Simulation summary

Calculations on YScNi2Si4 (space group Amm2) with r2SCAN yield a 450 nm reflectance of 48 %, a 550 nm reflectance of 51 %, a 633 nm reflectance of 47 % and a 650 nm reflectance of 47 %. Calculations on Ba2Pd (space group P63mc) with r²SCAN+rVV10 yield a 450 nm reflectance of 33 %, a 550 nm reflectance of 46 %, a 633 nm reflectance of 45 % and a 650 nm reflectance of 44 %. Calculations on Ca5AgGa2 (space group I4/mcm) with r2SCAN yield a 450 nm reflectance of 64 %, a 550 nm reflectance of 68 %, a 633 nm reflectance of 66 % and a 650 nm reflectance of 65 %. Calculations on LaPd5InP2 (space group P4/mmm, no. 123) with r2SCAN yield a 450 nm reflectance of 49 %, a 550 nm reflectance of 55 %, a 633 nm reflectance of 60 % and a 650 nm reflectance of 60 %. Calculations on LaInBi3 (space group P2_1/m, no. 11) with r²SCAN+rVV10 yield a 450 nm reflectance of 60 %, a 550 nm reflectance of 61 %, a 633 nm reflectance of 61 % and a 650 nm reflectance of 60 %. Calculations on ScAu2Si (space group Cmcm, no. 63) with r2SCAN yield a 450 nm reflectance of 51 %, a 550 nm reflectance of 51 %, a 633 nm reflectance of 52 % and a 650 nm reflectance of 52 %. With r2SCAN, we obtain for Hf3CAs (space group Cmcm) a 450 nm reflectance of 43 %, a 550 nm reflectance of 49 %, a 633 nm reflectance of 52 % and a 650 nm reflectance of 52 %. Calculations on YTiTaIr2 (space group I-4m2, no. 119) with r2SCAN yield a 450 nm reflectance of 40 %, a 550 nm reflectance of 43 %, a 633 nm reflectance of 48 % and a 650 nm reflectance of 49 %.